{"compound": "SnIr", "space_group": "P-3m1, No. 164", "method": "r2SCAN+D3(BJ)+SOC", "density of states within about 0.4 eV of the Fermi level [states/eV per atom]": 0.447}
{"compound": "Al3IrFe2", "space_group": "P4/mmm, No. 123", "system": "(110)-oriented surface, 8.2 Å film", "method": "r²SCAN", "magnetic moment [μB per atom]": 0.71}
{"compound": "V2Ti2HfN5", "space_group": "I4/mmm, No. 139", "system": "(001)-oriented surface, 10.6 Å film", "method": "r²SCAN", "density of states within about 0.2 eV of the Fermi level [states/eV per atom]": 0.603}
{"compound": "VHfTaC3", "space_group": "I4mm", "method": "r2SCAN+rVV10", "calculated band gap [eV]": 0.00}
{"compound": "Au2BaO2", "space_group": "I41/amd, No. 141", "method": "B3PW91", "calculated widest gap near the Fermi level [eV]": 2.996, "calculated gap between filled and empty levels [eV]": 2.996}
{"compound": "SnSi5N8", "space_group": "Pm", "method": "MS2", "volume [Å³ per atom]": 11.2}
{"compound": "Sc2PBi", "space_group": "R-3m, No. 166", "method": "r2SCAN-L", "density of states within about 0.4 eV of the Fermi level [states/eV per atom]": 0.355}
{"compound": "Cs2AgAuCl6", "space_group": "I4/mmm", "system": "(100) surface, 14.4 Å film", "method": "HISS+SOC", "ionization energy [eV]": 7.39}
{"compound": "Ni2Cu", "space_group": "I41/amd", "system": "(001) surface, 10.5 Å film", "method": "PBEsol", "density of states within about 0.2 eV of the Fermi level [states/eV per atom]": 1.273, "largest spin moment on one atom [μB]": 0.606}
{"compound": "SnPd", "space_group": "P63/mmc, No. 194", "system": "(10-10)-oriented surface, 10.6 Å film", "method": "r²SCAN", "work function [eV]": 4.42}
{"compound": "InScS3", "space_group": "Cc, No. 9", "system": "P_{S} (next to 2 In and 1 Sc), 1 in 18", "method": "DD-r2SCANH", "calculated gap between filled and empty levels [eV]": 1.776, "net spin moment of the cell [μB]": 1, "largest spin moment on one atom [μB]": 0.488}
{"compound": "In2Ba3P4", "space_group": "C2/c, No. 15", "method": "HSE06", "calculated widest gap near the Fermi level [eV]": 1.840, "calculated gap between filled and empty levels [eV]": 1.840}
{"compound": "Sn2AsTe", "space_group": "R3m, No. 160", "system": "Ge_{As}, 1 in 7", "method": "PET-MAD-S 1.6 (machine-learned potential)", "substitution energy [eV]": 0.70}
{"compound": "W3V4Ti2", "space_group": "P-3m1, No. 164", "system": "(10-11)-oriented surface, 10.2 Å film", "method": "r2SCAN+D3(BJ)", "remark": "doubtful", "magnetic moment [μB per atom]": 0.47}
{"compound": "Zn2AuSrGe", "space_group": "Fmm2, No. 42", "method": "PBEsol", "volume [Å³ per atom]": 20.0}
{"compound": "Zn4Ga6Al5In", "space_group": "C2/m", "method": "PBEsol", "mean distance from Al to its 12 nearest neighbours [Å]": 2.883, "mean distance from In to its 12 nearest neighbours [Å]": 2.956}
{"compound": "VB", "space_group": "Pnma, No. 62", "system": "v_{B}[0], 32-atom cell, V-rich", "method": "PBEsol", "formation energy [eV]": 1.56}
{"compound": "pyrite-type PbO2", "system": "Sb_{Pb}, 1 in 8", "method": "PBEsol", "calculated gap between filled and empty levels [eV]": 0.000}
{"compound": "D03 Fe3Si", "system": "Ni_{Si}, 1 in 8", "method": "PBEsol", "density of states within about 0.4 eV of the Fermi level [states/eV per atom]": 1.043, "spin polarisation near the Fermi level [%]": 11.84, "net spin moment of the cell [μB]": 39.39, "largest spin moment on one atom [μB]": 2.442}
{"compound": "AlTi2N", "space_group": "R3m, No. 160", "system": "Nb_{Ti} (site 2 of 2), 1 in 14", "method": "HSE12s", "density of states within about 0.4 eV of the Fermi level [states/eV per atom]": 0.325}
{"compound": "AcNa2SbTe4", "space_group": "P2/m, No. 10", "system": "P_{Te} (next to 2 Ac, 3 Na and 1 Sb), 1 in 16", "method": "PET-OMat-S (machine-learned potential)", "substitution energy [eV]": 1.32}
{"compound": "suredaite (SnPbS3)", "method": "PET-OMat-S (machine-learned potential)", "volume [Å³ per atom]": 25.2}
{"compound": "Mo4ZrHf3Si4", "space_group": "Pm, No. 6", "method": "r²SCAN", "formation energy [eV per atom]": -0.75}
{"compound": "Sc3Zn4Si2", "space_group": "P-62m", "system": "(10-10) surface, 5.6 Å film", "method": "r2SCAN+D3(BJ)-ATM", "density of states within about 0.2 eV of the Fermi level [states/eV per atom]": 0.449}
{"compound": "Rb4IrO4", "space_group": "I4/m", "method": "HSE06", "remark": "not the ground state", "volume [Å³ per atom]": 21.6}
{"compound": "Al5InTe3Se3", "space_group": "Cm, No. 8", "method": "r2SCAN+D3(BJ)", "formation energy [eV per atom]": -0.58}
{"compound": "RhTeS2", "space_group": "R-3m, No. 166", "system": "(11-20)-oriented surface, 3.5 Å film", "method": "r²SCAN", "work function [eV]": 5.17}
{"compound": "Mo4Sc3", "space_group": "I4/mmm, No. 139", "method": "MACE-MPA-0 (machine-learned potential)", "shear modulus (Hill average) [GPa]": 54.45, "Young's modulus (Hill average) [GPa]": 140.6, "elastic constant C11 [GPa]": 263.0, "elastic constant C12 [GPa]": 40.16, "elastic constant C13 [GPa]": 68.07, "elastic constant C33 [GPa]": 151.9}
{"compound": "CoCuMn2Se4", "space_group": "P-42m, No. 111", "method": "PBEsol", "remark": "doubtful", "calculated band gap [eV]": 0.00}
{"compound": "GaZn2Y3", "system": "film with its surfaces parallel to the (110) planes, about 8 Å thick", "method": "HSE06", "calculated band gap [eV]": 0.00}
{"compound": "AlTi3", "space_group": "I4/mmm, No. 139", "system": "(100)-oriented surface, 3.9 Å film", "method": "r²SCAN", "calculated band gap [eV]": 0.00, "expt.": "bulk AlTi3 (P63/mmc): band gap = 0 eV (metallic, no gap)"}
{"compound": "Ag3Cu4", "space_group": "Cm", "system": "(010) surface, 4.1 Å film", "method": "HSE06", "calculated band gap [eV]": 0.00}